First-principles data

With rVV10, we obtain for S2Se2TeTi (P-1, triclinic) (+2.4% isotropic strain within the (100) plane) a mean atomic volume of 25 Å³/atom.